A 2D sheet of ordered Hf0.5Ti0.5S2 [C2/c] (1 ML) was studied in r²SCAN+D3(BJ), where its mean distance to the nearest neighbour equals 2.453 Å, its height between the outermost atoms equals 2.870 Å, its lattice constant a equals 6.096 Å and its lattice constant b equals 7.060 Å.
Substitutional N on the O site (next to 1 Al, 1 La and 2 Y) in Al1 La1 O6 Y2 [R3] (x_N = 16.7%) was studied in WC, where its net spin moment of the cell equals 1 μB and its largest spin moment on one atom equals 0.256 μB.
Within SevenNet-l3i5 (machine-learned potential), ZnInGaTe4 [I-4] is found to have a volume of 33.3 Å³ per atom.
Within PBE+D4, a (110) film of CdSe (about 13 Å thick, with Te for the outermost Se) is found to have an electron affinity of 4.31 eV.